Simulation summary

the study of adsorption in HSE06+D4 (starting from r2SCAN's structures) gives the (1 0 1) facet of AlRhPr (Pnma, orthorhombic) a Cl adsorption energy (HSE06+D4) of -2.57 eV.
the study of adsorption in HSE06+D4 (starting from r2SCAN's structures) predicts that the (1 2 1) facet of orthorhombic molybdenum hemicarbide has a Cl adsorption energy (HSE06+D4) of -2.38 eV.